Simulation summary

| formula | symmetry | case | method | result |
|---|---|---|---|---|
| D019 Ti3Sn | P63/mmc | Sn-site Au, substitution level 1/6 | r2SCAN+SOC | substitution energy E_sub 0.3 eV |
| CdGeO3 perovskite | Pnma | (100) surface, 10.6 Å film | r2SCAN+D3(BJ)-ATM | E_vac − E_VBM 6.3 eV |
| (110) Sr2InSn surface | Fm-3m | 11.3-Å-thick slab | PET-OMat-S (machine-learned potential) | γ_surf 0.4 J m⁻² |
| (11-20) MgCd4S2Te3 surface | R3m | 6.6-Å-thick slab | r2SCAN meta-GGA | electron affinity 3.7 eV |